At the r2SCAN level, NZP-type calcium zirconium phosphate shows a bulk modulus B of 92 GPa.
At the r2SCAN+U level, BaVF4 (barium vanadium fluoride) (Cmcm, orthorhombic) shows a bulk modulus B of 43 GPa.